{"compound": "chalcopyrite CuGaSe2", "system": "temperature: 300, doping: 20", "method": "DFT (r2SCAN)", "n-type power factor anisotropy at room temperature (best-axis peak over worst-axis value at the same doping)": 1.1, "Fermi surface complexity factor at room temperature for a hole concentration of 10²⁰ cm⁻³": 2.1, "p-type power factor anisotropy at room temperature (best-axis peak over worst-axis value at the same doping)": 1.1}